First-principles data

crystal; space group; system; functional; remark; result
SrVB₄; No. 191; -; SOGGA; -; volume 10.1 Å³/atom
PbRuO₃; No. 62; at 4 GPa; PET-OMat-S (machine-learned potential); -; volume 12.3 Å³/atom
NaZrPO5; C2/c; -; GGA-PBEsol; -; "onset of strong absorption (10 per μm) 4.667 eV; reflectance at 589 nm 9.969 %; refractive index at 589 nm 1.923; extinction coefficient at 589 nm 0.000; refractive index at 193 nm 1.662; extinction coefficient at 193 nm 0.657"
Sc2VPO8; I-4m2; -; GGA-PBEsol; -; volume 11.1 Å³/atom
Gd₂Si₂O₇ (gadolinium pyrosilicate); No. 12; -; PBEsol+SOC; -; net moment 1.26 μB/atom
Sn₃SSeTe; No. 12; C2 order with 57% unlike pairs; optB88-vdW; doubtful: the cell's symmetry or starting geometry may have kept it from a lower structure; energy of formation -0.43 eV/atom
ordered Cs₀.₅Rb₀.₅F₂; No. 141; -; r²SCAN; doubtful; hole mass (harmonic mean over directions) 1.051 m_e
Mg₂Y₃; No. 123; at 6 GPa; DFT-LDA; -; density of states within about 0.2 eV of the Fermi level 1.209 states/eV per atom